## Sc3MgAu4 (space group R-3m)
r2SCAN results
DOS at E_F with SOC: 0.51 per eV per atom